orthorhombic Rb4OBrCl (space group Cmcm, no. 63)
functional: r²SCAN+rVV10 shifted to the HSE06 gap
refractive index na at 589 nm: 1.60
refractive index along the b axis at 589 nm: 1.69
refractive index nc at 589 nm: 1.60